{"formula": "Ag_4 on Si(111):CH₃, one CH₃ per outermost Si atom", "case": "most stable horizontal arrangement", "xc": "r2SCAN+rVV10", "remark": "the flat form may be barely stable, or a saddle", "shortest Ag-Ag distance in the cluster [angstrom]": 2.59, "shortest bond length to surface H [angstrom]": 2.74, "cluster net charge from Bader analysis [e]": 0.04, "total Hirshfeld spin moment of the cluster [μ_B]": 0.0, "energy to detach the cluster from the support with its shape held frozen (positive if bound) [eV]": 0.67}
{"formula": "3-atom Ag cluster on α-SiO₂(101) (cristobalite) with a surface F density of 4.9 nm⁻²", "case": "most stable horizontal arrangement", "xc": "r2SCAN+rVV10", "shortest Ag-Ag distance in the cluster [angstrom]": 2.58, "shortest bond length to surface F [angstrom]": 2.65, "cluster net charge from Bader analysis [e]": 0.11, "total Hirshfeld spin moment of the cluster [μ_B]": 0.9, "energy to detach the cluster from the support with its shape held frozen (positive if bound) [eV]": 0.59}
{"formula": "silver cluster containing 3 atoms, supported on ruthenium(0001)", "case": "most stable horizontal arrangement", "xc": "r2SCAN+rVV10", "remark": "the program warned about an electronic state", "shortest Ag-Ag distance in the cluster [angstrom]": 2.84, "shortest bond length to surface Ru [angstrom]": 2.73, "cluster net charge from Bader analysis [e]": 0.03, "total Hirshfeld spin moment of the cluster [μ_B]": 0.0, "energy to detach the cluster from the support with its shape held frozen (positive if bound) [eV]": 6.74}